| Crystal | Symmetry | Method | Remark | Result |
|---|---|---|---|---|
| P63/mmc V2GaC(0001) on Imma BaAg2(011) | - | r2SCAN+rVV10 | - | work of separation 2.13 J/m²; shortest distance across 2.68 Å; contact potential 2.61 eV |
| LaOS (111) with a La2O2S (0001) overlayer, coincidence cell 2 | - | r2SCAN+rVV10 with HSE06 band edges | - | valence offset (film less substrate) -0.980 eV; conduction offset (film less substrate) 0.589 eV |
| Si (100) with a HgI2 (001) overlayer | - | r2SCAN+rVV10 with HSE06 band edges | - | valence offset (film less substrate) -0.812 eV; conduction offset (film less substrate) -0.158 eV |
| 1L PtSe2 on a PdBi2 electrode | - | r2SCAN+rVV10 with HSE06 band edges | this method failed a lab check: a barrier's change between two contacts, against spectra | electron barrier 0.569 eV; hole barrier 1.17 eV |
| Fm-3m ThSe(100) on Fm-3m LaSe(100) | - | r2SCAN+rVV10 | - | work of separation 1.57 J/m²; shortest distance across 2.97 Å; contact potential 0.321 eV |
| TiAlN2 (001) [rock salt (100)] on top of ScNbO4 (110) | - | r2SCAN+rVV10 | this method failed a lab check: work of separation | work of separation 1.93 J/m² |
| CuInS2 (110) with a Bi2Al4O9 (010) overlayer | - | r2SCAN+rVV10 with HSE06 band edges | - | valence offset (film less substrate) -2.20 eV; conduction offset (film less substrate) 0.466 eV |
| Pt (111) on top of ScPt3 (111) | - | r2SCAN+rVV10 | - | work of separation 4.46 J/m²; shortest distance across 2.78 Å; contact potential 0.895 eV |
| TiO2 (110) [P42/mnm] with a cubic SrZrO3 (110) overlayer, coincidence cell 2 | - | r2SCAN+rVV10 with HSE06 band edges | - | valence offset (film less substrate) -0.649 eV; conduction offset (film less substrate) 0.825 eV |
| Pn-3m SiC2N4(100) on I-4 BAsO4(100) | - | r2SCAN+rVV10 with HSE06 band edges | - | valence offset (film less substrate) 2.53 eV; conduction offset (film less substrate) 1.35 eV |
| (13-3)-oriented CuGe2As3 surface | Cc, #9 | r2SCAN+rVV10 | - | surface energy 0.9 J/m2 |
| I-42d AgInSe2(101) on P42/mnm SnO2(110) | - | r2SCAN+rVV10 with HSE06 band edges | - | valence offset (film less substrate) 2.83 eV; conduction offset (film less substrate) 0.862 eV |